- Hf3MoAl2 [P-3m1, trigonal]: r²SCAN B0 142 GPa
- CdTe: r²SCAN+rVV10 mass per unit volume 5.75 g/cm3, decomposition energy (negative if stable) -287 meV per atom, atomisation energy per atom 2.43 eV atom⁻¹ [lab value: density = 5.87 g/cm³ (zincblende), cohesive energy = 99 kcal/mol]
- NaLuF4 [P3, trigonal]: r²SCAN formation energy -3.95 eV atom⁻¹
- Na3BaCa3 [P-6m2, hexagonal]: r²SCAN magnetic moment per atom 0.00 μB/atom